Calculated properties

Sc₅InN₆ [Pmmm] by PBEsol -> hole effective mass (harmonic mean over directions) 0.405 m_0, G_H 146.0 GPa, Young's modulus (Voigt–Reuss–Hill average) 354.6 GPa, polycrystalline Poisson's ratio ν (Hill average) 0.215, polycrystalline longitudinal elastic wave velocity v_l 8.852 km/s
SiSe₂ [I-42d] by r²SCAN -> lowest Γ-point phonon frequency excluding acoustic modes (imaginary reported as negative) 71.56 1/cm, mean κ_lat (T = 300 K) 6.724 W/(m·K), lattice thermal conductivity perpendicular to the c axis at 300 K 6.125 W/(m·K), κ_L along the c axis at 300 K 7.923 W/(m·K), orientation-averaged phonon thermal conductivity at 300 K for isotopically pure material 7.049 W/(m·K)
ordered ZnSe₀.₈Te₀.₂ [R3m] by r²SCAN -> average electron effective mass 0.12 m_0
InAs [P6₃/mmc] by HISS -> theoretical band gap 0.0 eV; vs observed: InAs (phase not stated): band gap 0.36 eV (typical value)
In2Al2PAs3 [P-4m2] by PBEsol -> formation enthalpy -0.3 eV atom⁻¹
AlCo₂Ni [P4/mmm] by r2SCAN+SOC -> theoretical band gap 0.0 eV
Mg₃ZnS₃Te [Pm] by r2SCAN+rVV10 -> theoretical min. direct gap 2.603 eV
SbSCl [C2/m] by r2SCAN+D3(BJ) -> theoretical min. direct gap 2.011 eV